DFT results

* 4H-SiC (space group #186), complex of substitutional Be on the Si site and substitutional Sc on the Si site (Be_Si–Sc_Si), 4H, q = 0, S = 1/2, Si(k)–Si(k) sites, approx. C1 symmetry: DD-PBE0 on HSE06 geometries net unpaired spin on all beryllium atoms combined 0.11 electrons, net unpaired spin on all carbon atoms combined 0.70 electrons, net unpaired spin on all scandium atoms combined 0.03 electrons, net unpaired spin on all silicon atoms combined 0.15 electrons
* diamond (C), Be-vacancy complex (Be_C–V_C), -3 charge state, S = 1/2, symmetry close to Cs: DD-PBE0 on HSE06 geometries net unpaired spin on all beryllium atoms combined 0.00 electrons, net unpaired spin on all carbon atoms combined 1.00 electrons
* alpha-GaN, complex of substitutional Be on the Ga site and substitutional Mg on the Ga site (Be_Ga–Mg_Ga), defect charge -1, electron spin 1/2, point symmetry ~C1: DD-PBE0 on HSE06 geometries net unpaired spin on all beryllium atoms combined 0.00 electrons, net unpaired spin on all gallium atoms combined -0.01 electrons, net unpaired spin on all magnesium atoms combined 0.03 electrons, net unpaired spin on all nitrogen atoms combined 0.98 electrons